Computed values

cubic Y2O3, oxygen interstitial paired with yttrium-site silicon, charge +1, C1 symmetry, local vibrational mode: the 3rd highest of 5 | r2SCAN (remark: its lab check passed, but had no case like this) | ν_harm: 865 cm^-1 | harmonic vibrational frequency with silicon-30 substituted for the defect's silicon-28 atom: 855 cm^-1 | ¹⁸O-labelled mode wavenumber in the harmonic approximation (label replacing the ¹⁶O of the defect): 861 cm^-1 | harmonic wavenumber after ¹⁶O → ¹⁸O isotopic substitution of one oxygen atom 1.65 Å from the defect's silicon: 850 cm^-1
H-saturated Si(100)-2×1 (two H per dimer, one on each Si), band of the rock of CH3 bonded to O (4 modes per cell) at the reacting site after the step Si-H* + SiPh(OMe)3 → Si-SiPh(OMe)2* + MeOH, 1.2 nm² cell | r2SCAN+rVV10 (remark: the product may have lower forms) | harmonic band position averaged over modes with intensities as weights: 1196 cm^-1 | ω_harm (D in place of H): 923 cm^-1